Simulation summary

Calculations on the band of the Si-O stretch of OH bonded to Si (the lower in wavenumber of 2 such; one mode per cell) at the reacting site after the step O-H* + Mo(NtBu)2(NMe2)2 → O-Mo(NtBu)2(NMe2)* + HNMe2 on α-cristobalite SiO2(101) surface with 4.9 single silanol groups per nm² (1.6 nm² per periodic cell) with GGA-PBEsol (remark: not checked against measurements; the product may have lower forms; rough, from few k-points) yield an IIR per cell (in-plane, x + y) of 150 km/mol.